Simulation summary

## BAl2P2As in I-4m2
DFT-PBEsol results
bulk modulus: 98 GPa